{"formula": "Al-doped Ge (Fd-3m, 3.4×10²⁰ cm⁻³, 0.781 at.% substitutional Al)", "case": "periodic array of neutral dopants, at the undoped r2SCAN lattice, site symmetry -43m", "xc": "r2SCAN", "remark": "not checked against measurements", "average bond length around Al [Å]": 2.448, "off-centre displacement of aluminum [Å]": 0.00, "average first-nearest-neighbor (1NN) distance at the host site prior to substitution [Å]": 2.458}
{"formula": "gas-phase dissociative electron attachment e⁻ + Pd(allyl)(NH2) → Pd(allyl) + NH2⁻", "xc": "PBE0-D3(BJ)//ωB97X-D3(BJ)", "remark": "not checked against measurements", "0 K thermochemical threshold energy [eV]": 2.30}
{"formula": "a shorted capacitor of polar (Pca21) Hf0.5Zr0.5O2 (111) between Ru(0001) electrodes", "case": "6 cation planes thick, ordered alloy, hcp Ru strained to fit the film, abrupt single-domain model, polarization counted from cubic fluorite, with 1 O removed for each outermost cation at its top interface, at the bottom electrode", "xc": "PBEsol on r²SCAN+rVV10 geometries", "remark": "the same calculation in r2SCAN+rVV10 missed its lab check; includes any change in the interface's bonding", "n-type SBH difference between polarization states (away from minus toward the electrode) [eV]": -0.23}
{"formula": "SiF3N(CH3)2 adspecies on the Si termination of Mo3Si(110)", "xc": "RPBE//rev-vdW-DF2", "remark": "the same calculation in rev-vdW-DF2 missed its lab check", "E_ads (negative if bound) [eV]": 0.38, "formation energy w.r.t. CH4(g), NH3(g), SiH4(g), HF(g) and H2(g) [eV]": -1.27}
{"formula": "m-Hf0.5Zr0.5O2 (space group P21/c) with substitutional La at 3.12% and Al at 3.12% of cation sites plus charge-compensating vacancies at 1.56% of O sites", "case": "stress-free, one quasi-random Hf15Zr15LaAlO63 cell", "xc": "r²SCAN+rVV10", "theoretical density [g/cm3]": 7.793, "effective polar phonon frequency ω_eff [cm⁻¹]": 336}
{"formula": "the reaction Ru(acac)3(g) + 6 Al(CH3CH(CH2)CH3)3(g) → RuAl6(s) + Hacac(g) + 2 CH3CHCHC(CH3)O(g) + 18 CH3C(CH2)CH3(g) + 11/2 H2(g) + 2 H2O(g)", "case": "Hacac: acetylacetone (enol), acac: acetylacetonate", "xc": "r²SCAN+rVV10//rev-vdW-DF2", "remark": "this method missed its lab check, putting depositions too far uphill", "reaction energy (electronic) [eV]": 10.91, "ΔG_rxn (200 °C, each gas at 1 bar) [eV]": -7.04, "ΔG_rxn (300 °C, each gas at 1 bar) [eV]": -10.33, "ΔG_rxn (400 °C, each gas at 1 bar) [eV]": -13.62}
{"formula": "InGaZnO4", "sg": "P2/m", "case": "nitrogen–silicon defect pair (N(O)–Si(Ga)), with its cations ordered, in its lowest form at each charge", "xc": "HSE06", "remark": "the supercell may bias an open shell's anisotropy; not checked against measurements", "linear strain dependence of the formation energy under in-plane biaxial tension on (001), defect charge +1, Fermi level pinned at the valence band edge [meV/%]": 149, "linear coefficient of E_f(ε) for uniaxial stress in the [100] direction, ε > 0 in tension, charge state +1, εF at the VBM [meV/%]": 33}
{"formula": "N occupying the oxygen site in amorphous 3:2:1 In-Ga-Zn oxide", "case": "at an O site originally bonded to Ga at 1.85 Å, Ga at 1.97 Å, In at 2.25 Å, In at 2.63 Å", "xc": "HISS", "remark": "a learned potential made the glass; not checked against measurements, and a related check on crystals missed; a single hole may be bound too weakly; one site in one model; includes a lasting rearrangement of the glass", "(0/1-) charge transition level below the CBM [eV]": 1.50, "(0/1-) charge transition level above the VBM [eV]": 1.94}
{"formula": "amorphous mixed oxide of indium, gallium and zinc in the atomic proportions 3:1:1", "case": "In atom (bonded to 5 O; 3.84 Å from the defect) at interstitial H (charge +1; as a hydroxyl; nearest metals In at 2.4 Å, In at 2.8 Å, Zn at 2.8 Å, In at 2.8 Å and In at 2.9 Å)", "xc": "LAK on r²SCAN geometries", "remark": "such values missed their lab check, which had only other elements; a learned potential made the glass", "¹¹⁵In nuclear quadrupole coupling constant (C_Q) [MHz]": 165}
{"formula": "SiCl3F* ⟶ SiCl2F* + Cl* at the Si-terminated (011) facet of RhSi (MnP structure type, lattice constants b < a < c)", "xc": "rev-vdW-DF2", "remark": "this method missed its lab check; further bonds break past the saddle", "activation barrier relative to the adsorbed reactant [eV]": 0.82, "transition-state energy relative to the gas-phase reactant [eV]": 0.40}
{"formula": "perovskite SrTiO3 with 6 Ca for Sr in 8 formula units", "case": "one quasi-random cell, stress-free, space group P42mc", "xc": "DD-PBE0 on r²SCAN+rVV10 geometries", "remark": "not checked against measurements", "calculated band gap Eg [eV]": 3.90}
{"formula": "C substituting for Si at the coincidence interface of tetragonal MoSi2(110) with Si-terminated 3C-SiC(111)", "case": "substituting on the most open Si site, one solute atom per 0.71 nm², matched at 4:9 surface cells, rotated by 0.1°, SiC strained by -2% and -2.3%", "xc": "r2SCAN", "remark": "not checked against measurements; an idealized interface, with no sites tried inside the SiC; a lower, rearranged form isn't counted; the solute relaxes over 1 Å off that site", "segregation energy from substitutional solution in the MoSi2 bulk (negative when the solute is bound) [eV]": -0.65}
{"formula": "reaction Ir(EtCp)* → Ir(cyclo[C(CHCH3)CHCHCHCH])* + H* on Ir(211)", "xc": "r²SCAN+rVV10//rev-vdW-DF2", "remark": "this method puts whole depositions too far uphill", "reaction energy with each species adsorbed separately [eV]": -1.03}
{"formula": "LaIr2", "sg": "Fd-3m", "case": "r2SCAN structure", "xc": "PBEsol + Boltzmann transport with a constant mean free path", "remark": "not checked against measurements", "transverse Lorentz-force magnetoresistance Δρ/ρ (mean over three axes, B × MFP = 100 T nm) [%]": 3.0, "transverse Lorentz-force magnetoresistance Δρ/ρ (mean over three axes, B × MFP = 1000 T nm) [%]": 60, "longitudinal orbital magnetoresistance Δρ/ρ at Bℓ = 100 T nm, averaged over three axes [%]": 0.82, "longitudinal orbital magnetoresistance Δρ/ρ at Bℓ = 1000 T nm, averaged over three axes [%]": 10}
{"formula": "an adlayer of atomic C on Ni-terminated δ-Ni2Si(100) (axes b < a < c)", "case": "1.05 nm² cell", "xc": "r²SCAN+rVV10//rev-vdW-DF2", "remark": "not checked against measurements; the surface itself rearranges; may be far too high, as forms that rebuild the surface were set aside", "ΔEf per adsorbate at 7.6 nm^-2 vs. CH4(g) and H2(g), mean [eV]": 2.94}
{"formula": "ZnO in the P63mc structure containing 8.8×10²⁰ antimony impurities per cubic centimeter on 2.08% of the zinc lattice positions", "case": "periodic array of neutral dopants, at the undoped r2SCAN lattice, site symmetry 3m, no spin-orbit coupling", "xc": "TASK on r²SCAN geometries", "remark": "not checked against measurements; another form is close in energy, and other methods may prefer it", "calculated average position of the impurity-derived gap band with respect to the valence band top [eV]": 0.26, "calculated in-gap impurity band minimum (energy above the VBM) [eV]": 0.20, "calculated energy above the VBM of the top of the impurity band in the bandgap [eV]": 0.33, "occupancy of the in-gap impurity band [%]": 100, "Sb contribution to the impurity band in the band gap [%]": 18, "contribution from the neighbours of Sb to the impurity band in the band gap [%]": 49}
{"formula": "exit-channel complex of the protolysis MoF6(g) + N2H4(g) → Mo(NH2NH)F5(g) + HF(g)", "case": "singlet", "xc": "r²SCAN-D4//ωB97X-D3(BJ)", "remark": "not checked against measurements", "H_rel (298 K, separated reactants as zero) [kJ/mol]": -66.3}
{"formula": "unsaturated bond on a Ga atom bonded to three N atoms, close to the interface of Si3N4 on the polar faces of GaN", "case": "0.6 Å into the GaN from interface 1, the Ga face, (0001), of GaN against Si3N4, total charge 0, reaction: among the atoms of Ga-H + HF, a step that breaks Ga-H, Ga-F, Si-F and N-H and forms Ga-F and H-H", "xc": "HSE06", "remark": "one path at one site in one model; not checked against measurements", "EIS − [E(neutral passivated site) + E(HF, gas)] [eV]": -0.57, "FS energy vs. lone neutral passivated center and HF(g) [eV]": -0.01, "asymptotic reaction energy (separated reactants to separated products) [eV]": -0.86}
{"formula": "CH2* on Si-terminated C54-TiSi2(111)", "xc": "rev-vdW-DF2", "remark": "this method missed its lab check", "formation energy referenced to gas-phase CH4 and H2 [eV]": 0.87}
{"formula": "V_O + S near the interface of a-Al2O3 on a-InGaZn4O7", "case": "0.2 Å into the amorphous Al2O3 from interface 1", "xc": "HSE06", "remark": "one site in one model; this method missed its lab check", "E(+2/0) − EV, with EV of amorphous InGaZn4O7 [eV]": 1.42}
{"formula": "a-Ga-Zn-O (cation ratio Ga:Zn = 1:2)", "case": "Ga atom (bonded to 4 O; 3.93 Å from the defect) at an O vacancy holding two H (charge 0; as two H on metals; the missing O was bonded to 1 Ga and 3 Zn; nearest metals Zn at 1.6 Å, Ga at 1.9 Å, Zn at 1.9 Å, Zn at 3.0 Å and Zn at 3.2 Å)", "xc": "r2SCAN", "remark": "not checked against measurements; a learned potential made the glass; with the core hole its sign may differ", "Ga 1s binding energy shift in the initial-state approximation, relative to the Ga mean in the pristine film [eV]": 0.05, "Ga 1s binding energy shift in the initial-state approximation, relative to the same atom without the defect [eV]": 0.10}
{"formula": "HfSiO4", "sg": "I41/amd", "case": "vacancy of Si, net spin 3 μB at charge +1 and 2 μB at charge 0", "xc": "DD-r²SCAN", "remark": "the same atoms are lower as another defect; the spin is unsure; such values missed their lab check", "0 K emission peak width (FWHM) for capture of a CBM electron by the +1 charge state [eV]": 0.52, "emission bandwidth at 0 K for hole capture by a center of charge 0 [eV]": 0.61}
{"formula": "a free-standing (111) film of 8 cation layers cut from polar orthorhombic (Pca21) Hf0.5Zr0.5O2", "case": "polar axis c, Hf and Zr in alternate planes, with 1 × (OH⁻ added on the positive face and H⁺ added on the negative face) per 45 Å² cell", "xc": "r²SCAN+rVV10", "remark": "not checked against measurements", "cation-plane spacing d(1–2), numbered inwards from the face at the positive end of the polarisation [Å]": 2.960, "cation-plane spacing d(2–3), numbered inwards from the face at the positive end of the polarisation [Å]": 2.940, "cation-plane spacing d(3–4), numbered inwards from the face at the positive end of the polarisation [Å]": 2.945, "cation-plane spacing d(4–5), numbered inwards from the face at the positive end of the polarisation [Å]": 2.946, "cation-plane spacing d(5–6), numbered inwards from the face at the positive end of the polarisation [Å]": 2.946, "cation-plane spacing d(6–7), numbered inwards from the face at the positive end of the polarisation [Å]": 2.951}
{"formula": "Ru (0001), bare", "case": "(cyclopentadienyl)tris(dimethylamido)hafnium adsorbed on a full inhibitor layer of trimethylamine (bound by NMe3 → C3H8N* + ½ H2; 3.2 per nm²), less one molecule per cell,, 1.57 nm² cell, gas at 10 Pa", "xc": "transition-state theory on optB88-vdW//r²SCAN+rVV10", "remark": "not checked against measurements; with estimated vibrations", "log₁₀ of the equilibrium fractional surface coverage of the undissociated molecule at 250 °C, reactions excluded": -4.7}
{"formula": "alpha-quartz SiO2", "sg": "P3221", "case": "Te on O's site, net spin 2 μB at charge +2 and 1 μB at charge +1, in a metastable form at charge +2", "xc": "r2SCAN", "remark": "this method missed its lab check", "(2+/1+) charge transition level above the VBM [eV]": 0.94, "(2+/1+) charge transition level below the CBM [eV]": 5.67}
{"formula": "diamond cubic Si", "sg": "Fd-3m", "case": "tungsten interstitial, charge +1, spin 1/2, about C3v symmetry, nucleus: Si with 4 Si at 2.35 to 2.36 Å, 4.53 Å from the atom with the most spin, mean of 3 alike", "xc": "HSE06", "remark": "sensitive to the k-mesh; the isotropic part lacks core polarization", "weakest principal silicon-29 hyperfine coupling [MHz]": -7.98, "²⁹Si A-tensor principal component of second-largest magnitude [MHz]": -8.01, "largest-magnitude principal component of A(²⁹Si) [MHz]": -9.31}
{"formula": "Ta(NMe2)5 adsorbed on bare α-Al2O3(0001)", "case": "coverage 0.73 per nm², reacted: split into TaC8H24N4 (on Al and O) and C2H6N (on Al), 1 Ta-N bond opened", "xc": "r²SCAN+rVV10", "remark": "not checked against measurements; other products may be lower", "adsorption energy of the reacted state relative to the gas-phase molecule (negative if exothermic) [eV]": -4.24}
{"formula": "Ti3SiC2", "sg": "P6_3/mmc", "case": "cobalt atom occupying a titanium lattice site, the lowest of the inequivalent sites", "xc": "PBEsol on r²SCAN geometries", "remark": "not checked against measurements", "Co impurity formation energy, referenced to bulk Co and bulk Ti [eV]": 2.65}
{"formula": "gas-phase dissociative ionization e⁻ + SnCl2(OtBu) → SnCl2⁺ + OtBu + 2 e⁻", "xc": "ωB97M-V//ωB97X-D3(BJ)", "remark": "not checked against measurements", "0 K thermochemical threshold energy [eV]": 11.35}
{"formula": "W", "sg": "Im-3m", "case": "unsupported (110) film with a thickness of 1.79 nm, made, 8 atomic layers", "xc": "RPBE on rescaled r²SCAN geometries", "DOS at EF [states/(eV atom)]": 0.607}
{"formula": "dissociative electron attachment to gas-phase BH2(vinyl) yielding BH2⁻ and neutral C2H3", "xc": "B2GP-PLYP-D3(BJ)//ωB97X-D3(BJ)", "remark": "not checked against measurements; a ground state's spin is unsure", "0 K thermochemical threshold energy [eV]": 4.82}
{"formula": "a Si dangling bond (backed by two N and one O) near the interface of Si2N2O on Si(001)", "case": "3.5 Å into the amorphous Si2N2O from interface 1, total charge 0, reaction: Si-H + H2O → Si-OH + H2", "xc": "HISS + transition-state theory with a kT/h prefactor", "remark": "one path at one site in one model; not checked against measurements", "log₁₀ of the forward reaction rate (s⁻¹) including zero-point energy at 125 °C": -8.6, "log₁₀ of the forward reaction rate (s⁻¹) including zero-point energy at 400 °C": 0.4, "log10 of the ZPE-corrected reverse rate constant in s⁻¹ at 125 °C": -11.9, "log10 of the ZPE-corrected reverse rate constant in s⁻¹ at 400 °C": -1.5}